Formula, Space group, Case, Functional, Remark, Result
tetragonal Pd2Ag2Al, I4/mmm, "neutral point defect v_Ag, relative to the pure elements, supercell of 25 atoms", PBEsol, -, formation energy 1.12 eV
CsInVCl6, P312, -, r²SCAN+rVV10, not the ground state, largest spin moment on one atom 2.564 μB
orthorhombic La2AlSi, Pmc2_1, "point defect As_Si, substitution level 1/8", PBEsol, -, density of states within about 0.4 eV of the Fermi level 0.905 states/eV per atom
TiNiSi, P-62m, "Ga substituting for Si (next to 3 Ni and 6 Ti), 1 in 9", PBEsol, -, density of states within about 0.4 eV of the Fermi level 0.695 states/eV per atom
(0001) trigonal ScAl2Si2 surface, P-3m1, 18.5 Å thick layer, MS2, -, density of states within about 0.2 eV of the Fermi level 0.425 states/eV per atom
(110) orthorhombic Pd2B surface, Pnnm, 6.9 Å thick layer, r²SCAN+SOC, -, density of states within about 0.2 eV of the Fermi level 0.319 states/eV per atom
NbMo4, -, "thin (010)-oriented layer, around 9 Å thick, {110} surface in the parent cubic setting, substitutional Re on the outermost Mo sites", HSE06, -, computed band gap 0.00 eV
rhombohedral TlCoF6, R-3, "point defect Ge_Tl, substitution level 1/4", r²SCAN+rVV10, "doubtful: the run may have ended in a false, metastable or unconverged electronic or spin state", density of states within about 0.4 eV of the Fermi level 0.217 states/eV per atom; spin polarisation near the Fermi level -99.97 %; largest spin moment on one atom 3.085 μB
orthorhombic MoIr2, Pnma, "point defect Pt_Ir (site 2 of 2), substitution level 1/16", r²SCAN+SOC, -, substitution energy 0.20 eV
Hf5MnSb2, I4/mcm, "(101) surface, 9.8 Å film", r2SCAN, -, density of states within about 0.2 eV of the Fermi level 0.761 states/eV per atom; spin polarisation near the Fermi level 9.07 %; largest spin moment on one atom 2.284 μB
(100) tetragonal VHfTaC3 surface, I4mm, 6.3 Å thick layer, PBEsol, -, density of states within about 0.2 eV of the Fermi level 0.586 states/eV per atom
tetragonal TiPt6Ga, P4/mmm, "point defect Au_Pt (next to 2 Ga, 8 Pt and 2 Ti), substitution level 1/24", mBEEF, doubtful: it includes the strain energy of another functional's geometry, substitution energy 0.78 eV
monoclinic SbGaS2Te, Cc, -, HSE06, -, computed band gap 1.63 eV
BaRu2As2, -, "thin (101)-oriented layer, approximately 8 Å thick, indexed in the unit cell of the ordered structure", BLYP, -, density of states within about 0.2 eV of the Fermi level 0.965 states/eV per atom
orthorhombic NiZn6, Cmcm, "neutral point defect v_Zn (next to 2 Ni and 7 Zn), 28-atom supercell, Ni-rich conditions", r2SCAN, -, formation energy 1.12 eV
TiMo2S5Se, -, sheet, rMS-RPBEl, doubtful, electron affinity 5.67 eV
monoclinic Na3B20, P2/m, "point defect C_B (site 2 of 6), substitution level 1/40", LDA, doubtful: it includes the strain energy of another functional's geometry, substitution energy -0.79 eV
Ta2BP, P63/mmc, "neutral P interstitial, 32-atom cell, from the pure elements", HSE06, doubtful: it includes the strain energy of another functional's geometry, formation energy 3.71 eV
(11-20) EuGe2-type BaSi2 surface, -, 10.1 Å thick layer, PBEsol, -, work function 3.15 eV
monoclinic PtAu3, C2/m, "neutral point defect v_Pt, calculated in a cell of 32 atoms", r²SCAN+SOC, -, density of states within about 0.4 eV of the Fermi level 0.314 states/eV per atom
trigonal Ti3IrCo2, P-3m1, "point defect Rh_Co (site 2 of 3), substitution level 1/12", HSE06, -, density of states within about 0.4 eV of the Fermi level 0.371 states/eV per atom; spin polarisation near the Fermi level 57.32 %; net spin moment of the cell 15.68 μB; largest spin moment on one atom 1.845 μB
Nb2BAs, P63/mmc, "(11-20) surface, 8.4 Å film", r2SCAN, -, work function 4.13 eV
MgSc2Sn, P4/mmm, "neutral B interstitial, 32-atom cell", PBEsol, -, density of states within about 0.4 eV of the Fermi level 0.867 states/eV per atom
(100) tetragonal Ca2Ag surface, I4/mmm, 9.2 Å thick layer, r²SCAN+SOC, doubtful, density of states within about 0.2 eV of the Fermi level 0.830 states/eV per atom